Within r2SCAN, trigonal AuRh2Sr6 in P-31m, no. 162 is found to have an imaginary dielectric function ε2 (interband only) at 0.5 eV of 32, an imaginary dielectric function ε2 (interband only) at 0.75 eV of 28, an imaginary dielectric function ε2 (interband only) at 1 eV of 29, an imaginary dielectric function ε2 (interband only) at 1.25 eV of 20, an imaginary dielectric function ε2 (interband only) at 1.5 eV of 16 and an imaginary dielectric function ε2 (interband only) at 2 eV of 9.9.
tetragonal CrPt8 in I4/mmm, no. 139 was studied in r2SCAN, where its imaginary dielectric function ε2 (interband only) at 0.5 eV equals 109, its imaginary dielectric function ε2 (interband only) at 0.75 eV equals 67, its imaginary dielectric function ε2 (interband only) at 1 eV equals 52, its imaginary dielectric function ε2 (interband only) at 1.25 eV equals 39, its imaginary dielectric function ε2 (interband only) at 1.5 eV equals 31 and its imaginary dielectric function ε2 (interband only) at 2 eV equals 23.
tetragonal Ag6AuIn in P4/mmm, no. 123 was studied in r2SCAN, where its imaginary dielectric function ε2 (interband only) at 3 eV equals 2.2 and its imaginary dielectric function ε2 (interband only) at 5 eV equals 3.6.
orthorhombic B4RhY in Pbam, no. 55 was studied in r2SCAN, where its imaginary dielectric function ε2 (interband only) at 0.5 eV equals 29, its imaginary dielectric function ε2 (interband only) at 0.75 eV equals 23, its imaginary dielectric function ε2 (interband only) at 1 eV equals 18, its imaginary dielectric function ε2 (interband only) at 1.25 eV equals 18, its imaginary dielectric function ε2 (interband only) at 1.5 eV equals 15 and its imaginary dielectric function ε2 (interband only) at 2 eV equals 15.
Sr2Ag3In4Ge in P-4m2 was studied in r2SCAN, where its imaginary dielectric function ε2 (interband only) at 0.5 eV equals 72, its imaginary dielectric function ε2 (interband only) at 0.75 eV equals 62, its imaginary dielectric function ε2 (interband only) at 1 eV equals 26, its imaginary dielectric function ε2 (interband only) at 1.25 eV equals 18, its imaginary dielectric function ε2 (interband only) at 1.5 eV equals 23 and its imaginary dielectric function ε2 (interband only) at 2 eV equals 13.
Within r2SCAN, cubic F12NaRb4Zn3 in Im-3m, no. 229 is found to have an imaginary dielectric function ε2 (interband only) at 3 eV of 0.83 and an imaginary dielectric function ε2 (interband only) at 5 eV of 0.00.
Within r2SCAN+rVV10, CaYbSbI in R3m is found to have an imaginary dielectric function ε2 (interband only) at 3 eV of 5.1 and an imaginary dielectric function ε2 (interband only) at 5 eV of 6.4.
tetragonal ordered LaPd2Sb1.5As0.5 in P-4m2, no. 115 was studied in r2SCAN, where its imaginary dielectric function ε2 (interband only) at 3 eV equals 11 and its imaginary dielectric function ε2 (interband only) at 5 eV equals 7.6.
orthorhombic CuGa6Ni in Cmmm, no. 65 was studied in r2SCAN, where its imaginary dielectric function ε2 (interband only) at 3 eV equals 15 and its imaginary dielectric function ε2 (interband only) at 5 eV equals 6.2.
tetragonal Co4Rh3 in I4/mmm, no. 139 was studied in r2SCAN, where its imaginary dielectric function ε2 (interband only) at 0.5 eV equals 98, its imaginary dielectric function ε2 (interband only) at 0.75 eV equals 59, its imaginary dielectric function ε2 (interband only) at 1 eV equals 52, its imaginary dielectric function ε2 (interband only) at 1.25 eV equals 40, its imaginary dielectric function ε2 (interband only) at 1.5 eV equals 35 and its imaginary dielectric function ε2 (interband only) at 2 eV equals 25.
orthorhombic O6Pt2RhZn in Cmmm, no. 65 was studied in r2SCAN, where its imaginary dielectric function ε2 (interband only) at 0.5 eV equals 2.1, its imaginary dielectric function ε2 (interband only) at 0.75 eV equals 1.8, its imaginary dielectric function ε2 (interband only) at 1 eV equals 2.3, its imaginary dielectric function ε2 (interband only) at 1.25 eV equals 2.2, its imaginary dielectric function ε2 (interband only) at 1.5 eV equals 2.5 and its imaginary dielectric function ε2 (interband only) at 2 eV equals 5.6.
tetragonal Al2InNi9 in P4/mmm, no. 123 was studied in r2SCAN, where its imaginary dielectric function ε2 (interband only) at 3 eV equals 8.9 and its imaginary dielectric function ε2 (interband only) at 5 eV equals 7.7.
eta-AuSn4 in Ccce, no. 68 was studied in r2SCAN, where its imaginary dielectric function ε2 (interband only) at 3 eV equals 14 and its imaginary dielectric function ε2 (interband only) at 5 eV equals 3.3.
Within r2SCAN, trigonal Cr8GaTa3 in P3m1, no. 156 is found to have an imaginary dielectric function ε2 (interband only) at 3 eV of 25 and an imaginary dielectric function ε2 (interband only) at 5 eV of 12.
Within r2SCAN, rhombohedral AgAu2Ba in R-3m, no. 166 is found to have an imaginary dielectric function ε2 (interband only) at 0.5 eV of 7.6, an imaginary dielectric function ε2 (interband only) at 0.75 eV of 14, an imaginary dielectric function ε2 (interband only) at 1 eV of 28, an imaginary dielectric function ε2 (interband only) at 1.25 eV of 27, an imaginary dielectric function ε2 (interband only) at 1.5 eV of 23 and an imaginary dielectric function ε2 (interband only) at 2 eV of 12.
Within r2SCAN, hexagonal Cu2NiSc3Zn3 in P-62m, no. 189 is found to have an imaginary dielectric function ε2 (interband only) at 0.5 eV of 97, an imaginary dielectric function ε2 (interband only) at 0.75 eV of 45, an imaginary dielectric function ε2 (interband only) at 1 eV of 26, an imaginary dielectric function ε2 (interband only) at 1.25 eV of 21, an imaginary dielectric function ε2 (interband only) at 1.5 eV of 14 and an imaginary dielectric function ε2 (interband only) at 2 eV of 19.
monoclinic CuTa5 in C2/m, no. 12 was studied in r2SCAN, where its imaginary dielectric function ε2 (interband only) at 0.5 eV equals 77, its imaginary dielectric function ε2 (interband only) at 0.75 eV equals 66, its imaginary dielectric function ε2 (interband only) at 1 eV equals 52, its imaginary dielectric function ε2 (interband only) at 1.25 eV equals 42, its imaginary dielectric function ε2 (interband only) at 1.5 eV equals 34 and its imaginary dielectric function ε2 (interband only) at 2 eV equals 25.
tetragonal AsPd2SiSr in I4mm, no. 107 was studied in r2SCAN, where its imaginary dielectric function ε2 (interband only) at 3 eV equals 10 and its imaginary dielectric function ε2 (interband only) at 5 eV equals 5.8.
Ti3Ta2NbC6 in C2/m was studied in r2SCAN, where its imaginary dielectric function ε2 (interband only) at 3 eV equals 14 and its imaginary dielectric function ε2 (interband only) at 5 eV equals 11.
Within r2SCAN, RhZnSn in P4/nmm is found to have an imaginary dielectric function ε2 (interband only) at 3 eV of 13 and an imaginary dielectric function ε2 (interband only) at 5 eV of 11.
YIr2Ga3 in Cmcm was studied in r2SCAN, where its imaginary dielectric function ε2 (interband only) at 0.5 eV equals 28, its imaginary dielectric function ε2 (interband only) at 0.75 eV equals 31, its imaginary dielectric function ε2 (interband only) at 1 eV equals 37, its imaginary dielectric function ε2 (interband only) at 1.25 eV equals 26, its imaginary dielectric function ε2 (interband only) at 1.5 eV equals 21 and its imaginary dielectric function ε2 (interband only) at 2 eV equals 18.
Within r2SCAN, ScZr2TaO in P4/mmm is found to have an imaginary dielectric function ε2 (interband only) at 3 eV of 12 and an imaginary dielectric function ε2 (interband only) at 5 eV of 8.7.
Within r2SCAN, tetragonal MoNi5Zn4 in P4/mmm, no. 123 is found to have an imaginary dielectric function ε2 (interband only) at 0.5 eV of 84, an imaginary dielectric function ε2 (interband only) at 0.75 eV of 65, an imaginary dielectric function ε2 (interband only) at 1 eV of 34, an imaginary dielectric function ε2 (interband only) at 1.25 eV of 31, an imaginary dielectric function ε2 (interband only) at 1.5 eV of 24 and an imaginary dielectric function ε2 (interband only) at 2 eV of 20.
rhombohedral AlCa2Ni6Si in R-3, no. 148 was studied in r2SCAN, where its imaginary dielectric function ε2 (interband only) at 0.5 eV equals 69, its imaginary dielectric function ε2 (interband only) at 0.75 eV equals 35, its imaginary dielectric function ε2 (interband only) at 1 eV equals 28, its imaginary dielectric function ε2 (interband only) at 1.25 eV equals 26, its imaginary dielectric function ε2 (interband only) at 1.5 eV equals 23 and its imaginary dielectric function ε2 (interband only) at 2 eV equals 17.
Within r2SCAN, tetragonal AlMn2V3 in P4mm, no. 99 is found to have an imaginary dielectric function ε2 (interband only) at 0.5 eV of 45, an imaginary dielectric function ε2 (interband only) at 0.75 eV of 42, an imaginary dielectric function ε2 (interband only) at 1 eV of 29, an imaginary dielectric function ε2 (interband only) at 1.25 eV of 26, an imaginary dielectric function ε2 (interband only) at 1.5 eV of 27 and an imaginary dielectric function ε2 (interband only) at 2 eV of 23.
Within r2SCAN, orthorhombic CaSe4Y3 in Cmmm, no. 65 is found to have an imaginary dielectric function ε2 (interband only) at 0.5 eV of 55, an imaginary dielectric function ε2 (interband only) at 0.75 eV of 11, an imaginary dielectric function ε2 (interband only) at 1 eV of 3.8, an imaginary dielectric function ε2 (interband only) at 1.25 eV of 2.2, an imaginary dielectric function ε2 (interband only) at 1.5 eV of 1.7 and an imaginary dielectric function ε2 (interband only) at 2 eV of 1.4.
Rh3As2 in P21/m was studied in r2SCAN, where its imaginary dielectric function ε2 (interband only) at 3 eV equals 15 and its imaginary dielectric function ε2 (interband only) at 5 eV equals 6.6.
orthorhombic Ba2Ge3 in Cmcm, no. 63 was studied in r2SCAN, where its imaginary dielectric function ε2 (interband only) at 3 eV equals 13 and its imaginary dielectric function ε2 (interband only) at 5 eV equals 6.6.
Within r2SCAN, ZrTaFeRu in P4mm is found to have an imaginary dielectric function ε2 (interband only) at 3 eV of 21 and an imaginary dielectric function ε2 (interband only) at 5 eV of 15.
SmMn7O12 in Im-3 was studied in r2SCAN+U, where its imaginary dielectric function ε2 (interband only) at 0.5 eV equals 17, its imaginary dielectric function ε2 (interband only) at 0.75 eV equals 14, its imaginary dielectric function ε2 (interband only) at 1 eV equals 10, its imaginary dielectric function ε2 (interband only) at 1.25 eV equals 5.4, its imaginary dielectric function ε2 (interband only) at 1.5 eV equals 3.3 and its imaginary dielectric function ε2 (interband only) at 2 eV equals 1.2.
Within r2SCAN, orthorhombic Ga2InMg in Pmmn, no. 59 is found to have an imaginary dielectric function ε2 (interband only) at 3 eV of 6.6 and an imaginary dielectric function ε2 (interband only) at 5 eV of 1.3.
hexagonal Co7Pd in P-6m2, no. 187 was studied in r2SCAN, where its imaginary dielectric function ε2 (interband only) at 0.5 eV equals 55, its imaginary dielectric function ε2 (interband only) at 0.75 eV equals 35, its imaginary dielectric function ε2 (interband only) at 1 eV equals 29, its imaginary dielectric function ε2 (interband only) at 1.25 eV equals 36, its imaginary dielectric function ε2 (interband only) at 1.5 eV equals 39 and its imaginary dielectric function ε2 (interband only) at 2 eV equals 35.